Within HSE06, C on Al's site next to Mg on Al's site in α-Al2O3 (space group R-3c) (charge +3, spin 3/2, about C1 symmetry, nucleus: O with 4 Al at 1.88 to 2.07 Å, 4.59 Å from the atom with the most spin) (remark: the ground state is unsure) is found to have a ¹⁷O principal hyperfine coupling constant (smallest in magnitude) of 2.32 MHz, a ¹⁷O principal hyperfine coupling constant (middle by magnitude) of 2.39 MHz, a ¹⁷O principal hyperfine coupling constant (largest in magnitude) of -39.2 MHz and a core-polarization contribution to the ¹⁷O isotropic hyperfine coupling constant of 11.6 MHz.
Within rev-vdW-DF2, the reaction H2* → 2 H* on Al/Rh-terminated RhAl(110) precovered with 6.9 Cl per nm² (1.01 nm² cell) (remark: this method missed its lab check on clean surfaces' barriers) is found to have an Ea from the adsorbed reactant of 0.07 eV, a reverse barrier referenced to the products adsorbed separately of 0.36 eV and a TS energy shift, covered minus clean surface, gas-referenced of 0.24 eV.
Within rev-vdW-DF2, the reaction MoO(OH)Br₂* + H* → MoOBr₂* + H₂O* on Si-terminated Mo₅Si₃(110) (remark: this method missed its lab check; only an estimate, as no saddle converged) is found to have an E_act vs. separately adsorbed reactants of 1.82 eV.
A surface Al atom (bonded to F and 3 N; 1.8 Å below the adsorbate-free surface's top heavy atom) beside reacted ZnEt2 (split into C2H5Zn (on F) and C2H5 (on Al)) on F/AlN(0001) at θ = 0.75 F per surface Al (coverage 1.00 per nm²) was studied in HSE06 ΔSCF on r²SCAN+rVV10 geometries (remark: its lab check passed, but had no case like this; the slab has an unscreened polarization field; the slab's own field lowers the top's lines by roughly 0.55 eV against the substrate's; its calibration, in a metal, may not carry over; other products may be lower), where its EB(Al 2p3/2) (adsorbate-free surface E_vac = 0, calibrated to one experimental line) equals 80.04 eV.
Within r²SCAN+rVV10//rev-vdW-DF2, CH₃CHI on the (111) surface of rhodium precovered with 5.0 iodine atoms per nm² (1.01 nm² cell) (remark: the same calculation in rev-vdW-DF2 missed its lab check on clean surfaces; the slab's lower magnetic state isn't used) is found to have a formation energy (gas-phase references: CH₄, HI, H₂) of 1.33 eV.
the elementary step Ir(CO)₂* + * → Ir(CO)* + CO* on Ir(100) was studied in rev-vdW-DF2 (remark: this method puts whole depositions too far uphill), where its reaction energy E_rxn, non-interacting separate adsorbates equals -0.19 eV.
Within r2SCAN, GaN (wurtzite), Be content 4.17% and Hf content 4.17% of cation sites (stress-free, one quasi-random Ga44Be2Hf2N48 cell) (remark: not checked against measurements) is found to have an ε11^S (static, ⊥ c) of 9.87 and a c-axis static dielectric constant, strain-clamped of 11.04.
A C atom (bonded to 1 H at 1.09 Å and 3 Si at 1.85 to 1.86 Å; bonded to the added H; 3.9 Å into the 4H-SiC from the interface at the Si face (0001) of 4H-SiC) at a Si vacancy with added 2 H (charge -1; spin moment 1 μB; 3.4 Å into the 4H-SiC from the interface at the Si face (0001) of 4H-SiC) in a stack of 4H-SiC with SiO₂ films on its polar faces was studied in HSE06 ΔSCF (remark: atoms' shifts narrowly missed their lab check; one small model of the interface; the mean of any spin-split line), where its C 1s binding energy shift with respect to the average in the interior of defect-free 4H-SiC equals -0.56 eV.
Within rev-vdW-DF2, (CH₃)₃CNH₂* → (CH₃)₃CNH* + H* on Mo(110) precovered with 3.6 PF₃/nm² (1.12 nm² cell) is found to have a N-H bond length in the transition state (breaking bond) of 1.37 Å, a magnitude of the imaginary vibrational wavenumber at the saddle point, slab kept rigid of 1302 cm^-1, a net adsorbate charge at the transition state from Bader analysis of -0.21 e and a ΔZPE‡ (forward) of -0.19 eV.
CH3CH2I adsorbed on Ru(0001) precovered with 1.3 PhEt per nm² (1.59 nm² cell, PhEt: ethylbenzene) was studied in RPBE//rev-vdW-DF2 (remark: the same calculation in rev-vdW-DF2 missed its lab check on clean surfaces), where its adsorption energy ΔE_ads (exothermic negative) equals -0.08 eV.
Within ωB97X-D3(BJ), the gas-phase oxidative addition Ru(PhEt) + H2S → RuH(PhEt)(SH) (PhEt: ethylbenzene) is found to have a length of the sulfur–hydrogen bond that reacts in the second reactant of 1.34 Å, a S-H Mayer BO (reacting bond, reactant 2) of 0.99 and a Hirshfeld charge of the sulfur atom in the second reactant of -0.13 e.
Within r2SCAN, a Zn atom (bonded to 4 O; to 5 O without the defect; 2.21 Å from the defect) at an O vacancy (charge +2; the missing O was bonded to 3 In and 1 Zn; nearest metals In at 2.0 Å, Zn at 2.2 Å, In at 2.4 Å, In at 2.5 Å and In at 3.5 Å) in non-crystalline In-Zn oxide of metal composition In:Zn = 1:1 (remark: not checked against measurements; a learned potential made the glass; without the cell's charged background, about 0.2 eV higher per unit of positive charge; with the core hole its sign may differ) is found to have an initial-state Zn 1s binding energy relative to the average for zinc in the defect-free film of 0.22 eV and a change in the atom's initial-state Zn 1s binding energy on introducing the defect of -0.16 eV.